Computed values

TiN/Al0.67Sc0.33N/TiN stack in short circuit ((0001)-oriented wurtzite film, Ti-terminated (111) electrodes), 8 cation planes thick, zigzag ordering of the rarer cation, rock-salt TiN electrode strained to the film, abrupt single-domain, Ta substituted for all metal of the first electrode plane at the top interface, P oriented away from the top interface
functional: RPBE on r²SCAN+rVV10 geometries
remark: not checked against measurements; the electrode is strained by up to 5.6%; an electrode reconstructed
out-of-plane electric field in the film (negative if it opposes the polarization): 5.5 MV/cm

near-interface O vacancy in SiO2/Si(110), site in the amorphous SiO2 film, 0.7 Å off interface 1, CN = 2 (Si)
functional: HSE06 hybrid DFT
remark: one site in one model; shallow levels aren't counted
stable charge across the gap of Si: 0.00 e

monoclinic ZrO2, complex of a substitutional Si impurity at the Zr site and a substitutional Ta impurity at the Zr site, charge -1, atom: Si with 3 O at 1.74 to 1.79 Å, part of the defect
functional: HSE06 ΔSCF on r²SCAN geometries
remark: such values missed their lab check; the frozen core may make Si's shifts 10 to 20% too large
core-level Si 2p binding-energy shift (relative to Si on Zr's site at charge 0): -3.25 eV

fluorinated wurtzite-phase ZnO(10-10) carrying 11.9 F/nm², C atom (in CH3; bonded to 3 H, and to Zn of the surface) of reacted InMe3 (split into C2H6In (on F and O) and CH3 (on Zn)), surface coverage 0.75 nm⁻²
functional: r²SCAN ΔSCF on r²SCAN+rVV10 geometries
remark: its lab check passed, but had no case like this; the surface is metastable, as it has a lower form; other products may be lower
core-level C 1s binding energy (from the vacuum level of the adsorbate-free surface, calibrated to one measured line): 289.89 eV

Si adatom on bare InP(110)
functional: transition-state theory on r²SCAN+rVV10
remark: this method missed its lab check on barriers; the adatom is metastable, as it's lower once it enters or rearranges the surface
rate per path of hopping in the easiest direction (25 °C): 230000 s⁻¹
rate per path of hopping in the easiest direction (100 °C): 7.1e+06 s⁻¹
rate per path of hopping in the easiest direction (250 °C): 3.6e+08 s⁻¹
rate per path of hopping in the easiest direction (400 °C): 3.1e+09 s⁻¹

initially bare 4H-SiC(11-20), after adsorbing 7.5 Br per nm², 1.07 nm² cell
functional: r²SCAN+rVV10
remark: from a provisional projection
mean Br-Si ICOHP (added Br bonded to 1 Si): -6.79 eV
mean Br-Si bond order ICOBI (added Br bonded to 1 Si): 0.90

the gas-phase dissociation TaCl4(OH) → TaCl3(OH) + Cl
functional: CCSD(T)//ωB97X-D3(BJ)
remark: not checked against measurements
bond dissociation energy at 0 K: 3.82 eV

SiH3CH2CHCH2(ads) → SiH2CH2CHCH2(ads) + H(ads) on NiSi(010) (Ni/Si termination, b < a < c)
functional: rev-vdW-DF2
remark: this method missed its lab check
activation barrier from the adsorbed reactant: 0.13 eV
energy of the transition state relative to the gas-phase reactant: -2.56 eV

substitutional titanium (Ti_Ga) near the interface in an amorphous Al2O3-on-InGa3Zn2O8 stack, both layers amorphous, site in the amorphous InGa3Zn2O8 film, 0.4 Å off interface 1, CN = 4 (O)
functional: HSE06 hybrid DFT
remark: one site in one model
net spin moment (charge state +1): 0.00 μB
length of the Ti atom's shortest bond, to O (charge state +1): 1.783 Å
intrinsic atomic orbital (IAO) charge of the Ti atom (charge state +1): 1.57 e

Al3Ni2 [P-3m1], O atoms dispersed at random in the lattice interstices, 3.0 per 100 lattice sites, begun near sites of Ni, with those atoms pushed between the sites instead
functional: DFT (PBEsol)
remark: not fully relaxed
root-mean-square displacement of the atoms from their lattice sites: 0.52 Å
largest principal strain against the perfect crystal at equal volume (in any cell, uncertain by up to 2 points): 0.5 %
mean number of Al neighbors of an interstitial: 3.9

polar Pca2₁ phase of ZrO2 with 3.12 cat.% Ca and 6.25 cat.% Nb, zero stress, single Zr29Nb2CaO64 SQS, homogeneous polarization switching via Pbcm, O ions crossing the cation planes
functional: DFT-LDA
remark: not checked against measurements
switching barrier: 126.5 meV per formula unit
energy of the reversed state relative to the start, with the dopants left in place: -0.1 meV per formula unit
spontaneous polarization (half the charge switched along c): 65.8 μC/cm²

fluorinated m-HfO2(001) with 7.6 bridging F/nm², surface Hf atom (bonded to 5 O and 2 F, and to N of the adsorbate; 1.3 Å below the adsorbate-free surface's top heavy atom) beside intact adsorbed N2H4, surface coverage 0.95 nm⁻²
functional: r²SCAN ΔSCF on r²SCAN+rVV10 geometries
remark: its lab check passed, but had no case like this; one of several forms of this termination; the surface is metastable, as it has a lower form; its calibration, in a metal, may not carry over; less sure for a transition metal in a compound
core-level Hf 4f7/2 binding energy (from the vacuum level of the adsorbate-free surface, calibrated to one measured line): 22.97 eV

initially bare diamond(100), with symmetric dimers (2×1), after adsorbing 15.8 HF per nm², simulation cell with a 1.01 nm² cross-section parallel to the surface
functional: r²SCAN+rVV10
remark: r2SCAN+rVV10's magnetism here may be an artefact
number of broken back bonds in the cell: 0

cluster of 6 Sn atoms on Mo(110) precovered with 0.5 ML of O at threefold sites in a (2×1) pattern, most favorable adsorption geometry found, cluster unreacted with the surface
functional: DFT (PBEsol)
remark: the same calculation in r2SCAN+rVV10 missed its lab check; a larger cell may hold a lower, longer shape; rests on an intact structure that is metastable against reacting with the surface; the program warned about an electronic state
binding energy per atom against free atoms (positive if bound): 3.68 eV

initially adsorbate-free p(2×2) asymmetric-dimer Si(100) slab with F added at an areal density of 13.5 nm⁻², one impact of a neutral 50 eV Ar atom, θ = 30°, impact parameters 1.53 Å to F at 1.0 Å above the top and 1.74 Å to F at 0.9 Å above the top, T = 0 K, depth z positive into the slab from the highest host atom, z < 0 above it
functional: r²SCAN molecular dynamics
remark: one trajectory, not a mean
gain in potential energy (at 453.1 fs): 18.73 eV
gain in potential energy (at 493.2 fs): 17.95 eV
gain in potential energy (at 698.8 fs): 14.37 eV

halite-structure MgO with 4 B and 2 vacancies on the Mg sublattice per 16 formula units, lowest-energy configuration found, zero stress, space group Cm, pseudocubic axes with a ≤ b ≤ c
functional: DFT (PBEsol)
remark: the same calculation in r2SCAN+rVV10 missed its lab check; the rock-salt cell is partly reconstructed
soft-mode frequency along a: 308 cm-1
soft-mode frequency along b: 308 cm-1
soft-mode frequency along c: 267 cm-1
soft-mode share of the ionic permittivity along a: 0.11
soft-mode share of the ionic permittivity along b: 0.11
soft-mode share of the ionic permittivity along c: 0.11

clean RuAl(110) surface, ordered monolayer of the carboxylic acid C11H5F17O2 (R-COOH → RCOO* + ½ H2, R = 1H,1H,2H,2H-perfluorodecyl), packing density 2.28 molecules/nm², 2 per supercell
functional: BEEF-vdW on rev-vdW-DF2 geometries
remark: this kind of calculation missed its lab check; r2SCAN+rVV10's magnetism here may be an artefact; such changes were mostly too negative
change in work function on coating: -0.37 eV

anatase TiO2 co-doped with 1 Nd and 1 Ta on Ti sites per 16 formula units, relaxed to zero stress, lowest-energy configuration sampled, SG P1, axes as in ideal anatase, a ≤ b
functional: r²SCAN+rVV10
remark: not checked against measurements
lattice constant a: 3.782 Å
lattice constant b: 3.808 Å
lattice constant c: 9.921 Å
volume per formula unit: 35.71 Å³
largest deviation of a cell angle from 90°: 0.6 degrees

surface reaction HI_ad → H_ad + I_ad on Rh(111) in the presence of 11.9 preadsorbed F per nm², 1.01 nm² of surface per periodic cell
functional: RPBE//rev-vdW-DF2
remark: an adsorbed state may be short-lived; no saddle, as the path falls straight to the products; the reactant is unbound in this method, so this means little
energy of the proposed path's top above the adsorbed reactant: 0.02 eV

amorphous Ga-Zn oxide (Ga:Zn = 2:1), O atom (bonded to 2 Ga and 1 Zn; 3.94 Å from the defect) at interstitial H (charge +1; as a hydroxyl; nearest metals Ga at 2.4 Å, Zn at 2.5 Å, Ga at 2.6 Å, Ga at 3.0 Å and Ga at 3.1 Å)
functional: r2SCAN meta-GGA
remark: not checked against measurements; a learned potential made the glass; without the cell's charged background, about 0.2 eV higher per unit of positive charge; with the core hole its sign may differ
initial-state O 1s binding-energy shift (relative to its element's mean in the defect-free film): -0.02 eV
initial-state O 1s binding-energy shift (relative to the same atom without the defect): -0.02 eV

ZrSiO4 [I4_1/amd], substitutional La impurity at the Zr site
functional: r2SCAN meta-GGA
Bader charge of the La atom (defect charge -1): 2.22 e

α-cristobalite SiO2(101) with 4.9 single silanols per nm², N atom (in a molecule with no bond to the surface; bonded to H and 2 C; accepting an H bond from O) of intact adsorbed HNEt2, coverage 0.61 per nm²
functional: HSE06 ΔSCF on r²SCAN+rVV10 geometries
remark: not checked against measurements; at best metastable, as a reacted form is lower
core-level N 1s binding-energy shift (relative to N bonded to H and 2 C in gaseous HNEt2): 0.77 eV

an O vacancy near the interface of amorphous Al2O3 on amorphous SiO2, 6.1 Å into the amorphous SiO2 from interface 1, total charge 0, reaction: among the atoms of Si-Si + a free H atom, a step that forms Si-H
functional: HSE06 hybrid DFT
remark: one path at one site in one model; not checked against measurements
reaction energy (final less initial state): -3.38 eV

wurtzite-type ZnO with beryllium substituted on 8.33% of the cation sites, (0001) thin film, -1% epitaxial strain, one Zn44Be4O48 SQS supercell, lowest unconstrained path found for ferroelectric switching of 48 f.u.
functional: HSE06 on r²SCAN+rVV10 geometries
calculated band gap (at the transition state): 2.78 eV